Calculated properties

| formula | space group | functional | result |
|---|---|---|---|
| antiperovskite lithium oxybromide | Pm3̄m | r2SCAN shifted to the HSE06 gap | RI (long-wavelength limit) 1.81; electronic part of the relative permittivity (εel) 3.27; refractive index at 589 nm 1.84; V-number 39; direct optical absorption onset E_onset at 1 μm⁻¹ 5.89 eV; calculated offset of the absorption onset above the band gap 0.01 eV |
| K₃Ta₃Si₂O₁₃ | P6̄2m | r2SCAN shifted to the HSE06 gap | RI (long-wavelength limit) 1.88; electronic part of the relative permittivity (εel) 3.55; refractive index at 589 nm 1.92; optical birefringence (λ → ∞) 0.078; double refraction for 589 nm light 0.091; V-number 31 |
| Cs₂BaPu₂O₇ | I4/mmm | r2SCAN shifted to the HSE06 gap | RI (long-wavelength limit) 2.04; electronic part of the relative permittivity (εel) 4.18; refractive index at 589 nm 2.12; optical birefringence (λ → ∞) 0.083; double refraction for 589 nm light 0.090; V-number 16 |
| Ra2SrTi3O9 | Cmm2 | r2SCAN shifted to the HSE06 gap | RI (long-wavelength limit) 2.20; electronic part of the relative permittivity (εel) 4.85; refractive index at 589 nm 2.28; optical birefringence (λ → ∞) 0.062; double refraction for 589 nm light 0.087; V-number 21 |
| Ca₂YNbO₆ | C2/m | r2SCAN shifted to the HSE06 gap | RI (long-wavelength limit) 2.01; electronic part of the relative permittivity (εel) 4.04; refractive index at 589 nm 2.06; optical birefringence (λ → ∞) 0.028; double refraction for 589 nm light 0.032; V-number 31 |
| GaCr(BO3)2 | R-3 | r2SCAN+U shifted to the HSE06 gap | RI (long-wavelength limit) 1.88; electronic part of the relative permittivity (εel) 3.53; refractive index at 589 nm 1.90; optical birefringence (λ → ∞) 0.079; double refraction for 589 nm light 0.084; V-number 48 |
| Y2Se3 | C2/c | r2SCAN+rVV10 shifted to the HSE06 gap | RI (long-wavelength limit) 2.55; electronic part of the relative permittivity (εel) 6.51; refractive index at 589 nm 2.81; optical birefringence (λ → ∞) 0.037; double refraction for 589 nm light 0.057; direct optical absorption onset E_onset at 1 μm⁻¹ 2.49 eV |
| AgSbCl4 | C2/c | r2SCAN+rVV10 shifted to the HSE06 gap | RI (long-wavelength limit) 2.15; electronic part of the relative permittivity (εel) 4.60; refractive index at 589 nm 2.25; optical birefringence (λ → ∞) 0.279; double refraction for 589 nm light 0.378; V-number 13 |
| Fe(SO₄)₂ | R3 | r2SCAN+U shifted to the HSE06 gap | RI (long-wavelength limit) 2.70; electronic part of the relative permittivity (εel) 7.29; refractive index at 589 nm 1.56; optical birefringence (λ → ∞) 0.795; double refraction for 589 nm light 0.464; direct optical absorption onset E_onset at 1 μm⁻¹ 0.78 eV |
| C₂₄H₂₆Cd₂N₄O₁₀ | P1̄ | r2SCAN+rVV10 shifted to the HSE06 gap | RI (long-wavelength limit) 1.75; electronic part of the relative permittivity (εel) 3.05; refractive index at 589 nm 1.79; optical birefringence (λ → ∞) 0.338; double refraction for 589 nm light 0.391; V-number 23 |
| Cs₃Ag₃Sb₂ | R3̄m | r2SCAN+rVV10 shifted to the HSE06 gap | RI (long-wavelength limit) 2.70; electronic part of the relative permittivity (εel) 7.31; refractive index at 589 nm 3.44; optical birefringence (λ → ∞) 0.071; double refraction for 589 nm light 0.179; direct optical absorption onset E_onset at 1 μm⁻¹ 2.00 eV |
| C₃H₈N₂S₂ | P2₁/c | r2SCAN+rVV10 shifted to the HSE06 gap | RI (long-wavelength limit) 1.86; electronic part of the relative permittivity (εel) 3.45; refractive index at 589 nm 1.91; optical birefringence (λ → ∞) 0.265; double refraction for 589 nm light 0.309; V-number 22 |
| Rb₃BiV₂O₈ | P3̄m1 | r2SCAN shifted to the HSE06 gap+SOC | RI (long-wavelength limit) 1.96; electronic part of the relative permittivity (εel) 3.86; refractive index at 589 nm 2.03; optical birefringence (λ → ∞) 0.022; double refraction for 589 nm light 0.013; V-number 19 |
| PrAsTe | Pnma | r2SCAN+rVV10 shifted to the HSE06 gap | RI (long-wavelength limit) 4.12; electronic part of the relative permittivity (εel) 17.0; refractive index at 589 nm 4.19; optical birefringence (λ → ∞) 0.461; double refraction for 589 nm light 0.927; direct optical absorption onset E_onset at 1 μm⁻¹ 0.51 eV |
| C₁₇H₁₃NO₄Ti | P2₁ | r2SCAN+rVV10 shifted to the HSE06 gap | RI (long-wavelength limit) 1.90; electronic part of the relative permittivity (εel) 3.61; refractive index at 589 nm 1.97; optical birefringence (λ → ∞) 0.067; double refraction for 589 nm light 0.056; V-number 15 |
| Na4SrSi2Te6 | C2 | r2SCAN+rVV10 shifted to the HSE06 gap | RI (long-wavelength limit) 2.42; electronic part of the relative permittivity (εel) 5.87; refractive index at 589 nm 2.62; optical birefringence (λ → ∞) 0.177; double refraction for 589 nm light 0.216; direct optical absorption onset E_onset at 1 μm⁻¹ 3.01 eV |
| Bi₂RuO₆ | C2/m | r2SCAN shifted to the HSE06 gap | RI (long-wavelength limit) 3.23; electronic part of the relative permittivity (εel) 10.5; optical birefringence (λ → ∞) 0.910; double refraction for 589 nm light 0.433; direct optical absorption onset E_onset at 1 μm⁻¹ 1.43 eV; calculated offset of the absorption onset above the band gap 0.06 eV |
| Rb₃Ce₂PuS₆ | C2/m | r2SCAN+rVV10 shifted to the HSE06 gap | RI (long-wavelength limit) 2.02; electronic part of the relative permittivity (εel) 4.06; refractive index at 589 nm 2.08; optical birefringence (λ → ∞) 0.130; double refraction for 589 nm light 0.162; V-number 18 |
| AgBiSnS₄ | Imma | r2SCAN+rVV10 shifted to the HSE06 gap | RI (long-wavelength limit) 2.94; electronic part of the relative permittivity (εel) 8.62; refractive index at 589 nm 3.32; optical birefringence (λ → ∞) 0.092; double refraction for 589 nm light 0.145; direct optical absorption onset E_onset at 1 μm⁻¹ 1.71 eV |
| NaNpTe₂O₈ | P1̄ | r2SCAN shifted to the HSE06 gap | RI (long-wavelength limit) 2.12; electronic part of the relative permittivity (εel) 4.50; refractive index at 589 nm 2.27; optical birefringence (λ → ∞) 0.396; double refraction for 589 nm light 0.534; direct optical absorption onset E_onset at 1 μm⁻¹ 2.44 eV |
| IrBiSb | P2₁/c | r2SCAN shifted to the HSE06 gap+SOC | RI (long-wavelength limit) 5.29; electronic part of the relative permittivity (εel) 28.0; refractive index at 589 nm 4.51; optical birefringence (λ → ∞) 0.507; double refraction for 589 nm light 0.685; direct optical absorption onset E_onset at 1 μm⁻¹ 0.69 eV |
| TlPb₄Sb₃O₁₃ | R3m | r2SCAN shifted to the HSE06 gap | RI (long-wavelength limit) 2.23; electronic part of the relative permittivity (εel) 4.95; refractive index at 589 nm 2.32; optical birefringence (λ → ∞) 0.005; double refraction for 589 nm light 0.010; direct optical absorption onset E_onset at 1 μm⁻¹ 2.94 eV |
| Si₆O₇Cl₁₀ | P2₁/m | r2SCAN+rVV10 shifted to the HSE06 gap | RI (long-wavelength limit) 1.61; electronic part of the relative permittivity (εel) 2.58; refractive index at 589 nm 1.62; optical birefringence (λ → ∞) 0.077; double refraction for 589 nm light 0.081; V-number 61 |
| Fe7O8 | P-1 | r2SCAN+U shifted to the HSE06 gap | RI (long-wavelength limit) 2.32; electronic part of the relative permittivity (εel) 5.39; refractive index at 589 nm 2.26; optical birefringence (λ → ∞) 0.170; double refraction for 589 nm light 0.391; direct optical absorption onset E_onset at 1 μm⁻¹ 1.49 eV |